DFT results

With r2SCAN, we obtain for Y2Zn3Sn3 (Pmmm) an Im ε_inter at ħω = 0.5 eV of 103, an Im ε_inter at ħω = 0.75 eV of 44, an Im ε_inter at ħω = 1 eV of 34, an Im ε_inter at ħω = 1.25 eV of 29, an Im ε_inter at ħω = 1.5 eV of 35 and an Im ε_inter at ħω = 2 eV of 26. With r2SCAN, we obtain for Sr2Pt6GeSi (C2/m) an ωp of 3.53 eV, a root-mean-square Fermi velocity of 6.14 ×10⁵ m/s, a product of electrical resistivity ρ and carrier mean free path λ of 25.5 ×10⁻¹⁶ Ω m², a ħω_p,min of 3.19 eV, a maximum plasma frequency of 3.72 eV and a ρ × λ (best axis) of 22.1 ×10⁻¹⁶ Ω m². With r2SCAN, we obtain for LaIn2Ge (P4/mmm) a colour parameter L* of 87, a CIE a* of 1, a yellowness (b*) of 3 and a metric chroma C*ab of 4. Calculations on K2PbCu2Br6 (C2/m) with r2SCAN+rVV10 yield a V/N of 31.8 A^3/atom. With r2SCAN, we obtain for Sr2NiGa2 (C2/m) an optical reflectivity R at 450 nm of 48 %, an optical reflectivity R at 550 nm of 55 %, an optical reflectivity R at 633 nm of 58 % and an optical reflectivity R at 650 nm of 59 %. Calculations on CsOsTaO6 (Imma) with r2SCAN yield a computed full band gap of the gapped spin channel of 2.04 eV. With r2SCAN, we obtain for Sr2PtZn3Sn4 (P-4m2) a colour parameter L* of 79, a CIE a* of -3, a yellowness (b*) of 0.00 and a metric chroma C*ab of 3. Calculations on Cs2KCa2Br7 (I4/mmm) with r2SCAN+rVV10 yield an energy offset between the first and second valence bands of 0.00 eV. Calculations on C6H38B2MgN18 (R-3) with r2SCAN+rVV10 yield a formation enthalpy of -0.29 eV/atom. Calculations on Fr2KRuF6 (Fm-3m) with r2SCAN yield a computed minimum direct band gap of 0.81 eV and a computed electronic band gap Eg with SOC included of 0.79 eV. With HSE06, we obtain for Ni2Pd (Immm) a computed band gap Eg of 0.00 eV. Calculations on BaCa(SO4)2 (P-3m1) with r2SCAN yield a me* (DOS) of 0.68 m₀, a conduction-band effective DOS at room temperature of 1.4e+19 per cm³, an energy of the next conduction band above the lowest one of 0.85 eV, a mh of 2.9 m₀, a mdh* of 4.8 m₀ and an effective valence band density of states (300 K) of 2.6e+20 per cm³. With r2SCAN, we obtain for HfZr3In2C2 (P3m1) a ρλ product along the least favorable axis of 88.7 ×10⁻¹⁶ Ω m². With r2SCAN, we obtain for CaLaGaGe (Amm2) an average Bader charge of Ca of 1.34 e, an average Bader charge of La of 1.31 e, an average Bader charge of Ga of -1.13 e and an average Bader charge of Ge of -1.52 e. With r2SCAN+rVV10, we obtain for La4SnAsSe2 (P2/m) a formation enthalpy of -1.84 eV/atom. With HSE06, we obtain for CaCN2 (Pnma) a computed band gap Eg of 5.39 eV.